[r2SCAN] Nb4PbO6 (space group P4/mmm, no. 123): ρ = 7.88 g/cm³, energy relative to competing phases = 135 meV/atom, crystal binding energy relative to isolated atoms = 6.36 eV atom⁻¹, electronic density of states at the Fermi level N(EF) = 0.21 per eV per atom
[r2SCAN] Co16Zr3Lu5 (space group P-43m, no. 215): orientationally averaged coefficient of linear thermal expansion αL at 300 K from fully quasiharmonic r²SCAN calculations = 15.0 ppm/°C, percentage of the positive CTE contribution offset by negative-Grüneisen modes at 300 K (r2SCAN) = 0.00 %
[r2SCAN] Ir4BaB4 (space group P42/n, no. 86): ρ = 13.03 g/cm³, energy relative to competing phases = 39 meV/atom, crystal binding energy relative to isolated atoms = 6.59 eV atom⁻¹, electronic density of states at the Fermi level N(EF) = 0.48 per eV per atom
[r2SCAN] Ti4Sn5O18 (space group P321), (01-11) surface: γ_surf = 1.3 J/m2
[Boltzmann equation in r2SCAN, with Cd's mass set to 69.7] Ga4CdP4S (space group R3m, no. 160), temperature: 300, mass of: Cd, mass: 69.7: average lattice thermal conductivity at 300 K (BTE, r2SCAN) with the atomic mass of one element changed = 26.19 W m⁻¹ K⁻¹, maximum directional κL at 300 K from the r2SCAN phonon Boltzmann transport equation with one element's mass modified = 30.71 W m⁻¹ K⁻¹, r2SCAN BTE phonon thermal conductivity κph in the direction of poorest heat conduction at 300 K, with one element assigned a different mass = 17.16 W m⁻¹ K⁻¹, κ_lat anisotropy ratio (max/min) at 300 K from the r2SCAN phonon BTE with mass substitution on a single element = 1.79, κ_lat (avg., isotopically pure, 300 K, r2SCAN-BTE, mass of one element modified) = 27.68 W m⁻¹ K⁻¹, average frequency-normalised phonon broadening at 300 K from Boltzmann transport in r2SCAN with a modified mass for one element = 0.86 %
[r2SCAN] Pt6HfSc (space group Fm-3m, no. 225): atomic volume = 16 Å³ per atom
[r2SCAN] HfTi3Sn6O20 (space group Cmmm): theoretical smallest direct band-gap energy Eg,dir = 2.34 eV
[AMSET without the carriers' screening of phonons (r2SCAN's bands fitted to HSE06's, with spin-orbit coupling)] CdI (space group P63/mmc, no. 194), temperature: 600, bands: hse06, carriers: holes, doping: 19: hole mobility at 600 K (AMSET) = 5 cm²/Vs, hole drift mobility along the second-best axis at T = 600 K from AMSET = 1 cm²/Vs, POP share of the total hole scattering rate at 600 K (pure crystal) = 89 %, Fröhlich scattering rate for holes in the pristine material at 600 K = 426.9 per ps, AMSET-calculated mobility at 600 K for a hole concentration of 10¹⁹ cm⁻³ = 5 cm²/Vs, AMSET-predicted p-type electrical conductivity at a carrier density of 10¹⁹ cm⁻³ and T = 600 K = 8 S/cm
[r2SCAN+U] Ni4Mg3O8 (space group R-3m, no. 166): atomic volume = 10 Å³ per atom
[PBEsol] LiGaTiSiO6 (space group Cm): net spin moment = 0.0 μ_B/atom
[r2SCAN+rVV10] ZnCdHg (space group C2/c, no. 15): plasma energy along the a direction = 6.20 eV, ħω_p,b = 7.19 eV, Drude plasma frequency for E ∥ c = 6.89 eV, free-carrier plasma frequency along the direction where it is highest = 7.19 eV
[Boltzmann equation in r2SCAN] Cs4GaAlSb2Te2 (space group C2), temperature: 300: isotropic average of the lattice thermal conductivity at 300 K at the r2SCAN level = 0.62 W m⁻¹ K⁻¹, smallest eigenvalue of the κL tensor at 300 K (r2SCAN-BTE) = 0.36 W m⁻¹ K⁻¹, max/min LTC anisotropy at 300 K (DFT-r2SCAN + BTE) = 2.90, mean ratio of phonon line width to phonon frequency at 300 K (DFT-BTE, r2SCAN) = 4.03 %, off-diagonal share of the lattice thermal conductivity at 300 K from r2SCAN Boltzmann transport = 10.88 %
[G₀W₀@r2SCAN] In3SbTe2 (space group Immm, no. 71): band narrowing at EF from r2SCAN to G0W0 = 0.00 %, G0W0 occupied bandwidth (r2SCAN starting point) = 7.04 eV, Fermi-level renormalisation factor Z from single-shot GW on r²SCAN = 0.75
[r2SCAN] Si5C6 (space group R-3c), (21-31) surface (remark: may be polar): γ_surf = 2.8 J/m2
[r2SCAN] rhombohedral GaLaO3: lattice thermal conductivity κa at 300 K from r2SCAN BTE calculations = 3.13 W m⁻¹ K⁻¹, κL along b at 300 K (r2SCAN, phonon BTE) = 3.13 W m⁻¹ K⁻¹, κL,c(300 K) from DFT (r2SCAN) + phonon BTE = 4.02 W m⁻¹ K⁻¹, r2SCAN BTE mean free path Λ50 at 50% thermal conductivity accumulation at 300 K = 2.8 nm, Tr(κL)/3 of the isotopically pure material at 300 K (BTE, r2SCAN functional) = 3.43 W m⁻¹ K⁻¹, four-phonon scattering rate of heat-carrying phonons normalized to their total rate at 300 K (Boltzmann equation, r2SCAN functional) = 17.7 %
[HSE06] Zr3O3N2 (space group Cmcm, no. 63): theoretical smallest direct band-gap energy Eg,dir = 4.21 eV
[r2SCAN] CuLi2 (space group Fmmm, no. 69): E_form = 0.0 eV atom⁻¹
[HSE06] B2AsP (space group I-42d, no. 122): net spin moment = 0.0 μ_B/atom
[r2SCAN+U] Cr2O3 (space group Immm, no. 71), temperature: 300, grain: 20 (remark: without scattering by spins): phonon thermal conductivity κph in the direction where it is highest, from the Boltzmann equation with r2SCAN+U at 300 K = 99.44 W m⁻¹ K⁻¹, average lattice thermal conductivity of the isotopically pure crystal at 300 K (BTE, r2SCAN+U) = 73.00 W m⁻¹ K⁻¹, κL along a at 300 K (BTE, r2SCAN+U) = 99.44 W m⁻¹ K⁻¹, r2SCAN+U phonon thermal conductivity in the b direction at 300 K from the Boltzmann transport equation = 53.99 W m⁻¹ K⁻¹, κL along c at 300 K (r2SCAN+U, phonon BTE) = 61.63 W m⁻¹ K⁻¹; vs measured: Cr2O3 (R-3c): thermal conductivity 7.5 W/(m K) (ceramic)
[r2SCAN+U] VTiPb2O6 (space group I4mm, no. 107): net spin moment = 0.0 μ_B/atom
[HSE06+D3] WTe2 (space group R3m): static dielectric constant ε0 = 16
[r2SCAN] Bi2La (space group Cmce, no. 64): ρ = 9.17 g/cm³, energy relative to competing phases = 15 meV/atom, crystal binding energy relative to isolated atoms = 3.69 eV atom⁻¹, electronic density of states at the Fermi level N(EF) = 0.32 per eV per atom
[r2SCAN] Ag3CuBe2Si2Se8 (space group P-4): theoretical VBM–CBM gap = 1.8 eV
[r2SCAN] Sn3Mn8Ca4Na4Sb5 (space group Pmm2, no. 25), (001) face: γ_surf = 0.3 J/m2